First-principles data

Formula  Space group  Functional  Result
Ca₄PuS₅  I4/mmm, #139  r2SCAN  mean Bader basin volume (Ca) 13.3 Å³; mean Bader basin volume (Pu) 21.8 Å³; mean Bader basin volume (S) 31.2 Å³
LiVP₂O₇  P2₁, #4  r²SCAN+U  magnetic moment 0.18 μB per atom
HoNi2B2C  I4/mmm  r2SCAN  field gradient Vzz (Ni) 2.54 ×10²¹ V/m²; field gradient's asymmetry (Ni) 0.00; quadrupole coupling size (Ni) 9.95 MHz; highest NQR line (Ni) 4.97 MHz; field gradient Vzz (B) -1.27 ×10²¹ V/m²; field gradient's asymmetry (B) 0.00
Sr2YFeO5  Cmc21  r²SCAN+U  mean Bader charge (Sr) 1.58 e; mean Bader charge (Y) 2.16 e; mean Bader charge (Fe) 1.76 e; mean Bader charge (O) -1.42 e
KPdPS₄  I4/mcm, #140  r²SCAN+rVV10  band centre from the valence band top (filled shells, S 3p) -2.91 eV
Hf₃Rh₂Ga₃  P-62m, #189  r2SCAN  states at Fermi level with spin-orbit coupling 0.45 per eV per atom
Sn2PTe  R-3m  r²SCAN+rVV10  plasma frequency 6.15 eV; rms Fermi velocity 8.30 ×10⁵ m/s; resistivity times mean free path 11.9 ×10⁻¹⁶ Ω m²; lowest plasma frequency 5.52 eV; highest plasma frequency 6.45 eV; resistivity times mean free path along best axis 10.9 ×10⁻¹⁶ Ω m²
FrSbO(OH)₄  P-1, #2  HSE06  calculated band gap 5.25 eV
VRh  Cmmm, #65  r2SCAN  states at the Fermi level per eV per atom of its element (V 3d) 0.68; states at the Fermi level per eV per atom of its element (Rh 4d) 0.24
Cu2IBr4  P1  r²SCAN+rVV10  states at Fermi level with spin-orbit coupling 0.26 per eV per atom
CaIn₆Sn₂  P-3m1, #164  r2SCAN  interband ε2 (0.5 eV) 190; interband ε2 (0.75 eV) 117; interband ε2 (1 eV) 77; interband ε2 (1.25 eV) 66; interband ε2 (1.5 eV) 47; interband ε2 (2 eV) 22
Fe₂Rh₃  I4/mmm, #139  r2SCAN  bulk modulus 219 GPa
Sr₅In₄Sn  P4/mmm, #123  r2SCAN  states at the Fermi level per eV per atom of its element (Sr 4d) 0.34; states at the Fermi level per eV per atom of its element (In 5s) 0.049; states at the Fermi level per eV per atom of its element (In 5p) 0.56; states at the Fermi level per eV per atom of its element (Sn 5s) 0.047; states at the Fermi level per eV per atom of its element (Sn 5p) 0.65
La₄Cu₆MgS₁₀  P-1, #2  r²SCAN shifted to the HSE06 gap  refractive index at long wavelengths 2.73; electronic permittivity 7.45; refractive index at 589 nm 2.97; birefringence at long wavelengths 0.071; birefringence at 589 nm 0.102; onset of direct absorption at 1 per μm 2.77 eV
MnGa2Se4  P-42m  r²SCAN+rVV10  nearest neighbours (Ga–Se) 2.42 Å; nearest neighbours (Mn–Se) 2.52 Å
CaMnB₄  Cmmm, #65  r2SCAN  states at the Fermi level per eV per atom of its element (Ca 3d) 0.097; states at the Fermi level per eV per atom of its element (Mn 3d) 0.42; states at the Fermi level per eV per atom of its element (B 2p) 0.043
Tl₂UGeS₄  P2/m, #10  HSE06  calculated band gap 1.48 eV
CrNi₆Zn  P4/mmm, #123  r2SCAN  field gradient Vzz (Cr) 0.74 ×10²¹ V/m²; field gradient's asymmetry (Cr) 0.00; quadrupole coupling size (Cr) 2.69 MHz; highest NQR line (Cr) 1.35 MHz; field gradient Vzz (Zn) 0.39 ×10²¹ V/m²; field gradient's asymmetry (Zn) 0.00
RuC₃O₃Br₂  C2/m, #12  r²SCAN+rVV10  elastic constant (C44) 3.2 GPa; elastic constant (C55) 9.2 GPa; elastic constant (C66) 5.5 GPa; elastic constant (C15) -0.4 GPa; elastic constant (C25) -0.6 GPa; elastic constant (C35) 0.1 GPa
Rh₆SnSb  Fm-3m, #225  r2SCAN  shear modulus 98.3 GPa; Young's modulus 257 GPa; Poisson ratio 0.31; density 11.8 g/cm³; hydrostatic bulk modulus 224 GPa; universal anisotropy index 0.39
La₂IrZn₂  C2/m, #12  r2SCAN  electrons per atom (filled shells, La 5d) 2.5; band centre from the Fermi level (filled shells, La 5d) -2.09 eV; electrons per atom (filled shells, La 4f) 0.2; band centre from the Fermi level (filled shells, La 4f) -1.67 eV; electrons per atom (filled shells, Ir 5d) 8.2; band centre from the Fermi level (filled shells, Ir 5d) -2.55 eV
LaPdGa₆  P4/mmm, #123  r2SCAN  electrons per atom (filled shells, La 5d) 2.1; band centre from the Fermi level (filled shells, La 5d) -2.70 eV; electrons per atom (filled shells, La 4f) 0.2; band centre from the Fermi level (filled shells, La 4f) -1.35 eV; electrons per atom (filled shells, Pd 4d) 9.2; band centre from the Fermi level (filled shells, Pd 4d) -3.93 eV
Cu₂MgAlSe₄  I-42m, #121  r2SCAN  field gradient Vzz (Cu) 1.75 ×10²¹ V/m²; field gradient's asymmetry (Cu) 0.00; quadrupole coupling size (Cu) 9.32 MHz; highest NQR line (Cu) 4.66 MHz; field gradient Vzz (Mg) 0.31 ×10²¹ V/m²; field gradient's asymmetry (Mg) 0.00
Li₂HfCl₆  P-31c, #163  r²SCAN+rVV10  electrons per atom (filled shells, Hf 5d) 2.4; electrons per atom (filled shells, Cl 3p) 5.5; band centre from the valence band top (filled shells, Cl 3p) -1.46 eV
Na₂Ni(CN)₄·3H₂O  P-1, #2  r²SCAN+rVV10 shifted to the HSE06 gap  refractive index at long wavelengths 1.62; electronic permittivity 2.63; refractive index at 589 nm 1.65; birefringence at long wavelengths 0.190; birefringence at 589 nm 0.191; Abbe number 31
Ca₂Rh₅InGe₂  P4/mbm, #127  r2SCAN  states at the Fermi level 0.36 per eV per atom
La3Ni3Bi  P63/m  r2SCAN  interband ε2 (0.5 eV) 34; interband ε2 (0.75 eV) 29; interband ε2 (1 eV) 25; interband ε2 (1.25 eV) 26; interband ε2 (1.5 eV) 25; interband ε2 (2 eV) 20
FrYS₂  R-3m, #166  r²SCAN+rVV10  field gradient Vzz (Fr) -44.9 ×10²¹ V/m²; field gradient's asymmetry (Fr) 0.00; field gradient Vzz (Y) 2.59 ×10²¹ V/m²; field gradient's asymmetry (Y) 0.00; field gradient Vzz (S) -0.24 ×10²¹ V/m²; field gradient's asymmetry (S) 0.00
Na2Mn2(C2O4)3·2H2O  P21/c  r²SCAN+U+rVV10  mean Bader charge (Na) 0.90 e; mean Bader charge (Mn) 1.60 e; mean Bader charge (H) 0.65 e; mean Bader charge (C) 1.75 e; mean Bader charge (O) -1.29 e
La₂Y₂S₃  C2/m, #12  r²SCAN+rVV10  colour CIELAB (L*) 75; colour CIELAB (a*) 5; colour CIELAB (b*) 20; colour CIELAB (C*) 21
Zn2Ge3O8  P4332  r2SCAN  mean Bader basin volume (Zn) 10.5 Å³; mean Bader basin volume (Ge) 6.2 Å³; mean Bader basin volume (O) 12.4 Å³
TlAgCoCl₄  I-4, #82  r²SCAN+U+rVV10  electron mass (in the ab plane) 18 m_e